DFT results

Compound	Functional	Remark	Result
a-HfO2 with an Au3Sr overlayer	r2SCAN with HSE06 band edges	a learned potential made the glass; doubtful	p-type Schottky barrier height 4.34 eV
film of a-Hf0.6Y0.4O1.8 on GaN	r2SCAN with hybrid band edges	a learned potential made the glass	hole injection barrier 1.42 eV
a-HfO2 with a Sn overlayer	r2SCAN with HSE06 band edges	a learned potential made the glass; doubtful	p-type Schottky barrier height 3.67 eV
amorphous Ta0.8Ti0.2O2.4 on 4H-SiC	r2SCAN with hybrid band edges	a learned potential made the glass	hole injection barrier 2.11 eV
Fe3Ta on amorphous ZrO2	r2SCAN with HSE06 band edges	a learned potential made the glass; doubtful	p-type Schottky barrier height 3.89 eV
a-ZrO2 with a BeTi overlayer	r2SCAN with HSE06 band edges	a learned potential made the glass; doubtful	p-type Schottky barrier height 4.12 eV
MoTi on amorphous Al2O3	r2SCAN with HSE06 band edges	a learned potential made the glass; doubtful	p-type Schottky barrier height 4.56 eV
amorphous Lu0.9La0.1O1.5 on GaN	r2SCAN with hybrid band edges	a learned potential made the glass	hole injection barrier 0.970 eV
a-Al2O3 with a Ru3Cu overlayer	r2SCAN with HSE06 band edges	a learned potential made the glass; doubtful	p-type Schottky barrier height 3.94 eV
BaY on amorphous SiO2	r2SCAN with HSE06 band edges	a learned potential made the glass; doubtful	p-type Schottky barrier height 6.51 eV
a-Al2O3 with a Ti3Y overlayer	r2SCAN with HSE06 band edges	a learned potential made the glass; doubtful	p-type Schottky barrier height 4.84 eV
a-SiO2 with a TaV overlayer	r2SCAN with HSE06 band edges	a learned potential made the glass; doubtful	p-type Schottky barrier height 5.08 eV
a-HfO2 with a Re3Lu overlayer	r2SCAN with HSE06 band edges	a learned potential made the glass; doubtful	p-type Schottky barrier height 4.38 eV
a-Al2O3 with a Zr3Al overlayer	r2SCAN with HSE06 band edges	a learned potential made the glass; doubtful	p-type Schottky barrier height 4.75 eV
a-HfSiO4 with a Zr3Sn overlayer	r2SCAN with HSE06 band edges	a learned potential made the glass; doubtful	p-type Schottky barrier height 4.75 eV
a-ZrO2 with a Zr3Cu overlayer	r2SCAN with HSE06 band edges	a learned potential made the glass; doubtful	p-type Schottky barrier height 4.17 eV